formula; space group; system; lab value; functional; remark; result
(110)-oriented Ge4TiV surface; F222; 8.5 Å film; -; r2SCAN meta-GGA; doubtful; work function 4.06 eV
ordered WSe0.5Te1.5; C2/m; -; -; rev-vdW-DF2; -; formation energy -0.16 eV per atom
(100)-oriented GeNiPtSi surface; Pmn2_1; 3.5 Å film; -; DFT (PBE); -; density of states within about 0.2 eV of the Fermi level 0.654 states/eV per atom
CuPt-ordered GaAs0.5Sb0.5; -; Sn atom occupying a Sb lattice site (Sn_{Sb}), 25% Sn; -; DFT (PBE); -; density of states within about 0.4 eV of the Fermi level 0.159 states/eV per atom
ordered Sn0.5Ge0.5S2; -; atomically thin sheet; -; HSE06@PBE; -; ionization energy 6.55 eV
AlCHfNb; P-3m1; -; -; PET-OMAD-S (machine-learned potential); -; "shear modulus (Hill average) 95.36 GPa; Young's modulus (Hill average) 233.9 GPa; elastic constant C11 258.6 GPa; elastic constant C12 75.66 GPa; elastic constant C13 90.57 GPa; elastic constant C33 251.8 GPa"
EuTe; Fm-3m; (001) surface, 6.4 Å film; -; DFT (PBEsol); -; "mean distance to the nearest neighbour 3.171 Å; distance between the film's outermost nuclei 3.465 Å; shortest distance between two atoms 3.171 Å"
In2GaAl3P5N; P31m; -; -; HSE06@PBE; -; calculated band gap 1.35 eV
rhodium germanide; -; (001) slab, about 10 Å thick, with Si for the outermost Ge; -; PBEsol+SOC; -; calculated band gap 0.00 eV
(110)-oriented MoNW surface; Imma; 4.5 Å film; -; DFT (PBE); doubtful: it includes the strain energy of another functional's geometry; surface energy 2.73 J/m²
1T-SnSe2; P-3m1; sheet, 1 layer; -; PBE+D3(BJ); -; cleavage energy 0.36 J/m²
C6Si5Sn; Pm; -; -; DFT (PBEsol); -; hole mass (harmonic mean over directions) 0.555 m_e
B3 magnesia; -; neutral native O interstitial (O_{i}), 32-atom cell, O-rich; -; r2SCAN meta-GGA; -; formation energy 1.46 eV
TiTaO4; I41md; -; -; DFT (PBE); -; "lattice constant a 6.740 Å; lattice constant c 6.064 Å; density 7.059 g/cm³; mean distance to the nearest neighbour 2.000 Å; shortest distance between two atoms 1.971 Å"
ordered Hf0.5Zr0.5Si; -; (100) slab, about 11 Å thick (on the ordered crystal's own axes), with Nb for the outermost Zr; -; DFT (PBE); -; "mean distance to the nearest neighbour 2.617 Å; height between the outermost atoms 9.035 Å; distance from a replaced site to the nearest atom of the rest of the film 2.572 Å"
(100)-oriented Cd2Te3Zn surface; Imm2; 8.9 Å film; -; DFT (PBEsol); -; ionization energy 5.25 eV
Ti7NiSi8; Cm; -; -; DFT (PBE); -; "lattice constant a 9.929 Å; lattice constant b 7.232 Å; lattice constant c 6.576 Å"
ordered BeTe0.5Se0.5; Cm; -; -; DFT-LDA; -; formation energy -0.56 eV per atom
ordered MgBr0.5Cl1.5; -; atomically thin sheet; -; HSE06@PBE; doubtful; electron affinity 2.60 eV
(11-20)-oriented 4H-zinc sulphide surface; P6_3mc; 9.5 Å film; bulk ZnS (4H, P63mc): band gap 3.85 eV; HSE06@PBE; -; calculated smallest direct gap 3.784 eV
Co2Fe3Ni; Cmmm; -; -; MACE-MPA-0 (machine-learned potential); doubtful: it relaxed to a cell whose proportions differ from the given one's by over 8%; bulk modulus 193 GPa
C3ScZr2; I4/mmm; -; -; PET-OMAD-S (machine-learned potential); -; lowest optical phonon at the zone centre (negative if imaginary) 157.0 cm⁻¹
rock-salt PbTe; Fm-3m; (001) surface, 9.8 Å film; PbTe (Fm-3m): ionisation energy 4.9 eV (photoemission threshold); PBE+SOC; -; ionization energy 4.49 eV
ZnBi2O6; Pmn21; -; ZnBi2O6 (P42/mnm): optical gap 1.53 eV (diffuse reflectance); r2SCAN meta-GGA; -; calculated band gap 0.24 eV
ordered Cd0.5Zn0.5C2N2S2; I-4; neutral missing N atom (v_{N}), 28-atom cell, from the pure elements; -; DFT (PBE); doubtful: it includes the strain energy of another functional's geometry; formation energy 2.74 eV
CrTiZrN3; Imm2; (010) surface, 8.8 Å film; -; MACE-MPA-0 (machine-learned potential); -; surface energy 1.24 J/m²
YAl4N5; C2/m; (100) surface, 17.4 Å film; -; r2SCAN meta-GGA; -; surface energy 2.79 J/m²
Ca8Cl15S; Cm; far pair; -; PBE+D3(BJ); -; "net spin moment of the cell 2 μB; largest spin moment on one atom 0.612 μB"
HfZrC; Pmn21; (100) surface, 8.3 Å film; -; r2SCAN meta-GGA; -; work function 3.11 eV
(001)-oriented Mo2W surface; Fmmm; 20.0 Å film; -; optB88-vdW; doubtful: it includes the strain energy of another functional's geometry; surface energy 2.93 J/m²
MgCdZn2O4; P3m1; -; -; DFT-LDA; -; "hole mass (harmonic mean over directions) 0.641 m_e; shear modulus (Hill average) 32.48 GPa; Young's modulus (Hill average) 90.34 GPa; elastic constant C11 180.8 GPa; elastic constant C12 110.6 GPa"
diamond-cubic germanium; Fd-3m; substitutional B (B_{Ge}), 1 in 54; -; DFT (PBE); -; "lattice constant a 5.717 Å; mean distance from the doped site to its 4 nearest neighbours 2.178 Å; change in volume per atom -2.412 %"